DFT results

r²SCAN+rVV10//rev-vdW-DF2 gives Ni(iPr-dad)2 adsorbed on Ni/Si-terminated NiSi(111) precovered with 13.0 Si per nm² (1.54 nm² cell, iPr-dad: 1,4-diisopropyl-1,4-diazabutadiene) (remark: the same calculation in rev-vdW-DF2 missed its lab check on clean surfaces; the search may have missed a lower arrangement of the layer; it binds differently on the clean surface) a change in adsorption energy relative to the clean surface (positive = weaker binding) of 0.95 eV.